DFT results

Calculations on the band of the O-H stretch of hydrogen-bonded OH bonded to Si (one mode per cell) at the reacting site before the step Zn-O-H* + HfCl4 → Zn-O-HfCl3* + HCl (earlier: ZnMe2 binds at O-H and loses Me as CH4, then H2O replaces the grafted group's Me with OH, releasing CH4) on α-cristobalite SiO2(101) slab bearing 4.9 single silanols (≡Si-OH) per square nanometer of surface (simulation cell of 1.6 nm²) with PBEsol yield a mean length of the stretching bonds of 1.033 Å.